Calculated properties

wurtzite gallium mononitride (P6₃mc, No. 186), Fe(Ga)-V(Ga) pair, charge -2, spin 3, about C1 symmetry, nucleus: Ga with 4 N at 1.90 to 1.96 Å, 3.17 Å from the atom with the most spin; DD-PBE0 on HSE06 geometries (remark: the isotropic part lacks core polarization); ⁶⁹Ga isotropic hyperfine coupling: -8.41 MHz; Ga-69 dipolar hyperfine constant A_dip (A∥ = A_iso + 2A_dip): 1.12 MHz